{"compound": "a-InGaZnO4 model prepared by cooling at 3 K/ps", "system": "H atom (of a hydroxyl; nearest O at 0.969 and 2.08 Å; its O has Ga at 1.97 Å (which has 4 O), In at 2.19 Å (6 O)) at interstitial H (charge -1; as a hydroxyl; nearest metals Ga at 2.4 Å, Ga at 2.5 Å, Zn at 2.5 Å, Ga at 2.8 Å and In at 2.8 Å)", "method": "LAK on r2SCAN geometries", "remark": "such values missed their lab check, which had only other elements; a learned potential made the glass; the structure isn't a minimum in HSE06; metals trap two of the electrons, and in HSE06 such forms are almost never as stable as charge +1; includes a lasting rearrangement of the glass", "electric quadrupole coupling constant C_Q of the ²H nucleus [MHz]": 0.282, "quadrupolar asymmetry parameter η_Q": 0.04}
{"compound": "adsorbed CO2 on Mo(110)", "method": "rev-vdW-DF2", "closest O(ads)–Mo(surf) contact [Å]": 2.16, "closest C(ads)–Mo(surf) contact [Å]": 2.10, "O–C bond length in the adsorbate [Å]": 1.36}
{"compound": "Br_Rh defect 3.7 Å below the Rh(100) surface", "method": "rev-vdW-DF2", "remark": "this method missed its lab check on pure metals", "Br_Rh defect formation energy with chemical potentials fixed by gas-phase HBr minus ½ H2 for Br and the elemental solid for Rh [eV]": 3.01}
{"compound": "S on W's site in free-standing monolayer WS2 (2H) under 2% biaxial tension", "method": "rev-vdW-DF2", "remark": "not checked against measurements", "formation energy when neutral (from α-S and bcc W) [eV]": 5.38, "defect formation energy in the neutral charge state, W-rich limit [eV]": 6.61, "defect formation energy in the neutral charge state, S-rich limit [eV]": 2.93}
{"compound": "TiAl3", "space_group": "No. 139", "system": "cleavage along the (001) plane, Strukturbericht D0_22", "method": "DFT-r2SCAN", "remark": "this method missed its lab check; r2SCAN probably overstates the clean faces' magnetism; leaves out plastic flow and lattice trapping", "Griffith K_Ic for the least tough crack-front direction [MPa m^0.5]": 0.90, "ideally brittle (Griffith) mode I toughness, maximised over crack front orientation [MPa m^0.5]": 0.91}
{"compound": "inward diffusion of N at the Si-terminated C54-TiSi2(111) surface", "system": "axes a < b < c, the most weakly bound atom of an adsorbed layer of 4.4 N atoms/nm² (3 per cell), with the others left on the surface, from its most stable site on the surface to that up to 2.15 Å deep", "method": "RPBE + harmonic transition-state theory on rescaled rev-vdW-DF2 geometries and vibrations", "remark": "not checked against measurements; the clean surface is partly reconstructed", "log₁₀[k(200 °C)/s⁻¹]": -2.8, "log₁₀[k(300 °C)/s⁻¹]": -0.1, "log₁₀[k(400 °C)/s⁻¹]": 1.9}
{"compound": "alpha-quartz SiO2", "system": "As substitutional on Si adjacent to a Ge substitutional on Si (As_Si–Ge_Si), charge 0, spin 1/2, about C1 symmetry, nucleus: Si with 4 O at 1.61 to 1.62 Å, 3.18 Å from the atom with the most spin", "method": "DD-PBE0 on HSE06 geometries", "remark": "this charge is never the stable one; the isotropic part lacks core polarization", "isotropic HFCC of ²⁹Si [MHz]": -18.3, "axial component b of the ²⁹Si hyperfine tensor (A∥ = a + 2b) [MHz]": -1.32}
{"compound": "a-In–Ga–Zn–O with cation ratio In:Ga:Zn = 3:1:1", "system": "Ga atom (bonded to 4 O; 3.40 Å from the defect) at an O vacancy (charge 0; the missing O was bonded to 3 In and 1 Ga; nearest metals In at 2.1 Å, In at 2.1 Å, Ga at 2.2 Å, In at 2.4 Å and In at 2.6 Å)", "method": "DFT-r2SCAN", "remark": "not checked against measurements; a learned potential made the glass; it may ionize in a larger cell; with the core hole its sign may differ", "Ga 1s binding energy shift in the initial-state approximation, relative to the Ga mean in the pristine film [eV]": 0.57, "defect-induced initial-state shift in the Ga 1s binding energy of the same atom [eV]": 0.05}
{"compound": "β-Si3N4(0001) with 6.0 OH and 6.0 NH per nm²", "system": "reaction O-H* + HfCp2Cl2 → O-Hf(C5H5)Cl2* + CpH (HfCp2Cl2 = dichlorobis(cyclopentadienyl)hafnium), 1.50 nm² cell", "method": "ωB97M-V//r2SCAN+rVV10", "remark": "r2SCAN+rVV10 missed its lab check on barriers; the slab has a lower form", "activation barrier relative to the adsorbed state [eV]": 1.86, "E_TS − E(separated reactants) [eV]": 0.96}
{"compound": "amorphous-phase Zn2SiO4", "system": "reaction Si-O + H2O → Si-OH + H-O of one molecule with one Si-O bond, average of 3 typical bonds", "method": "rev-vdW-DF2 on r2SCAN+rVV10 geometries", "remark": "barely checked against measurements; a learned potential made the glass; probably about 0.2 eV too low, to judge by coupled cluster on molecules; the search is unsure in glasses with a metal; at some sites the attacked bond doesn't fully break; includes the molecule's move from another atom, where it may react more easily", "E_a (from the molecule's lowest state next to the bond) [eV]": 1.30}
{"compound": "bare Ru(0001) surface", "system": "surface Ru atom (bonded to 9 Ru, and to W of the adsorbate; 0.1 Å below the adsorbate-free surface's top heavy atom) beside intact adsorbed WF6, surface concentration Γ = 0.99 nm⁻²", "method": "r2SCAN on r2SCAN+rVV10 geometries", "ground-state QTAIM charge of Ru [e]": -0.22, "Bader charge of Ru with the core hole (hole charge included) [e]": -0.50}
{"compound": "Si36F8O68 model of FSG (SiOF) containing 7 atom % F", "system": "one He atom, min.-energy site, 1 cell, d(center–nearest atom) = 2.91 Å in pristine glass, min. contact d(He···O) = 2.92 Å", "method": "PBE0-D3(BJ) on r2SCAN+rVV10 geometries", "remark": "not checked against measurements; the glass is a bond-switching model", "ΔE_sol (free gas → dissolved state, negative if exothermic) [eV]": -0.04}